A Zn atom (bonded to 4 O at 1.87 to 2.13 Å) in amorphous indium gallium zinc oxide with an atomic ratio of In:Ga:Zn = 2:1:2 (non-defective cell, melt-quench realization 2) was studied in r2SCAN with semicore states (remark: such values missed their lab check; a learned potential made the glass), where its quadrupole coupling C_Q of ⁶⁷Zn equals -30.8 MHz.
The reaction Si-O + H2 → Si-H + H-O of one molecule with one Si-O bond in Si2N2O in non-crystalline form (single representative site, Si-O length 1.65 Å, attacked Si coordination 1 O + 3 N, leaving O coordination 2 Si, Si-O-Si angle 115 deg, intact molecule beside the bond) was studied in r2SCAN+rVV10 (remark: a learned potential made the glass), where its distance from the attacked Si to the leaving O equals 1.65 Å, its distance from the attacked Si to the molecule's attacking H equals 2.90 Å, its distance from the molecule's attacking H to the transferred H equals 0.74 Å and its distance from the leaving O to the transferred H equals 2.41 Å.
The reaction H(surface) + 1/2 Cl2(g) → Cl(surface) + 1/2 H2(g) on Si0.5Ge0.5(100)-(2×1), with one H on each dimer atom, after replacing 4.9 H per nm² by Cl (1.23 nm² cell) was studied in RPBE//r2SCAN+rVV10 (remark: r2SCAN+rVV10 missed its lab check on metals; one random arrangement of the alloy), where its mean reaction energy (from zero up to this coverage) equals -1.47 eV.
Within r²SCAN, ruthenium (space group P6_3/mmc) ([0001] tensile deformation with full transverse and shear relaxation) is found to have a true tensile stress (at 1% tensile strain) of 5.74 GPa, a true tensile stress (at 2.5% tensile strain) of 13.9 GPa and a true tensile stress (at 5% tensile strain) of 25.9 GPa.
Within HSE06 on r2SCAN+rVV10 geometries, a 4-layer stack of WSe2 in AbA CaC BcB CbC stacking (sites lettered from the bottom, anions in capitals) (remark: not checked against measurements) is found to have a mean electrostatic potential at layer 2's atoms minus layer 1's (from the bottom) of 52.4 mV, a mean electrostatic potential at layer 3's atoms minus layer 2's (from the bottom) of 45.5 mV and a mean electrostatic potential at layer 4's atoms minus layer 3's (from the bottom) of -7.1 mV.
Within r2SCAN+rVV10, XeF2 on clean AlN(10-10) (coverage 1.08 per nm², reacted: split into Xe (on Al) and 2 × F (on Al), 2 Xe-F bonds opened) is found to have a net Bader charge on the adsorbate's original atoms of -1.77 e, a vacuum level shift on adsorption of 0.51 eV and a magnitude of the adsorbate's Hirshfeld spin moment of 0.00 μB.
Interstitial Rh in β-silicon nitride (charge -1, atom: Si with 4 N at 1.76 to 1.81 Å and 1 Rh at 2.46 Å, 2.5 Å from the defect) was studied in r²SCAN, where its Bader charge of Si (ground state) equals 2.95 e and its change in the Bader charge of Si (from the perfect crystal) equals -0.13 e.
Within r2SCAN+rVV10, polar orthorhombic (Pca21) HfO2 with Te on 6.25% of the cation sites (zero stress, single Hf30Te2O64 SQS, single domain, axis 1 ∥ long axis, axis 3 ∥ P (fluorite reference)) is found to have a clamped-ion piezoelectric constant e33 of 0.63 C/m², an internal-strain part of the piezoelectric constant e33 of -1.68 C/m² and a clamped-ion elastic constant C33 of 442 GPa.